DFT results

With PET-OMat-S (machine-learned potential), we obtain for Mn3Co4Pb (space group I4/mmm, #139) (remark: without LO-TO splitting) a maximum zone-center phonon frequency (no LO-TO splitting) of 275 1/cm.
Calculations on Ga2C (space group P-3m1) with HSE06 yield a cell volume per atom of 12.9 Å³ per atom.
Calculations on Mg2STe (space group P3m1, #156) (at a pressure of 1 GPa) with r2SCAN yield a lowest ω_opt(Γ) (< 0 if imaginary) of 65.00 1/cm, a lattice thermal conductivity at room temperature, averaged over x, y and z of 12.13 W/(m·K), a phonon thermal conductivity κ_ph in the plane normal to c at room temperature of 13.24 W/(m·K), a phonon thermal conductivity along the c-axis at room temperature of 9.909 W/(m·K) and an average lattice thermal conductivity of the isotopically pure crystal at room temperature of 12.79 W/(m·K).
With PET-MAD-S 1.6 (machine-learned potential), we obtain for Mg3HgS3Te (space group Pmm2) a cell volume per atom of 25.8 Å³ per atom.
With HSE06, we obtain for Pb3SnSe4 (space group P4/mmm, #123) a cell volume per atom of 28.9 Å³ per atom.
With r2SCAN, we obtain for L12 CrPd3 (space group Pm-3m) (-1.5% uniaxial strain along [001]) a magnetic moment per atom of 0.00 Bohr magnetons per atom.
Calculations on Hf2PdAu (space group Fm-3m, #225) with WC yield a cell volume per atom of 18.5 Å³ per atom.
Calculations on barium pernitride (BaN2) (space group C2/c, #15) with PBEsol yield a lowest ω_opt(Γ) (< 0 if imaginary) of 89.08 1/cm.
With r2SCAN, we obtain for BAlAs2 (space group Pmm2, #25) (-1.5% isotropic strain within the (001) plane) a strain energy of 4.828 meV/atom and an average in-plane normal stress (+ tensile, − compressive) of -2.922 GPa.
Calculations on MgZrRhZn (space group F-43m) with PBEsol (remark: without LO-TO splitting) yield a maximum zone-center phonon frequency (no LO-TO splitting) of 274 1/cm.
Calculations on Ge5C (space group P2_1, #4) (+1.5% uniaxial strain parallel to [010]) with HSE06 (remark: doubtful) yield a strain energy of 0.605 meV/atom.
With r2SCAN, we obtain for Ge2N2S (space group I4/mmm) an average DOS within approximately ±0.2 eV of the Fermi level of 0.300 states/eV per atom.
With DD-r²SCANH, we obtain for CaAgRhH6 (space group F-43m, #216) (+0.75% uniaxial strain parallel to [001]) a calculated band gap E_g of 3.92 eV.
With r²SCAN+D3(BJ)-ATM, we obtain for BaSbBiO6 (space group P312) a lowest ω_opt(Γ) (< 0 if imaginary) of 91.35 1/cm, an average electronic part of the relative permittivity of 3.636, a static refractive index n(0) averaged over directions of 1.907 and a birefringence (n_e − n_o) of -0.226.
Calculations on lutetium tantalate (LuTaO4) (space group Cmc2_1, #36) (in the LaTaO4 lattice) with PBEsol (remark: without LO-TO splitting) yield a maximum zone-center phonon frequency (no LO-TO splitting) of 870 1/cm.
Calculations on Ag2ZnPbTe4 (space group I-42m) (at 3 GPa) with r2SCAN yield a lattice constant a of 6.245 Å, a c of 12.73 Å, a calculated density of 6.679 g cm⁻³, an avg. NN distance r_NN of 2.665 Å, a shortest center-to-vertex distance in the Ag coordination polyhedron of 2.707 Å and a distance from silver to the furthest atom in its first coordination sphere of 2.707 Å.
With PBEsol, we obtain for Ga3Bi3Te4Se2 (space group P-1) a ΔH_f of -0.23 eV/atom.
With MACE-MPA-0 (machine-learned potential), we obtain for Co2C (space group Pnnm) (remark: without LO-TO splitting) a maximum zone-center phonon frequency (no LO-TO splitting) of 501 1/cm.
Calculations on Sc2PSe (space group P4/mmm, #123) with PBEsol yield a lowest ω_opt(Γ) (< 0 if imaginary) of 113.5 1/cm, a basal-plane ρ_e-ph at room temperature of 17.23 μΩ·cm, a phonon-limited resistivity along the c axis at room temperature of 16.44 μΩ·cm, a λ_e-ph of 0.297 and an electron mean free path (EMFP) at room temperature of 8.612 nm.
With r2SCAN, we obtain for Hg7STe6 (space group R-3m, #166) (remark: without LO-TO splitting) a maximum zone-center phonon frequency (no LO-TO splitting) of 152 1/cm.
With optB88-vdW, we obtain for CaAu2Ga3 (space group P6/mmm, #191) an average DOS within approximately ±0.2 eV of the Fermi level of 0.315 states/eV per atom.
Calculations on TaRh2Zn (space group I4/mmm, #139) with PBEsol+DMFT yield a long-time d-shell moment in the paramagnet (maximum over sites) of 0.009 μ_B, a maximum instantaneous local moment of a d shell of 1.194 μ_B and a mass enhancement factor of 1.047.
With HSE12s, we obtain for PtFe2 (space group Fm-3m) a magnetic moment per atom of 2.66 Bohr magnetons per atom.
With PBEsol, we obtain for RbKSeS (space group P3m1, #156) a cell volume per atom of 33.4 Å³ per atom.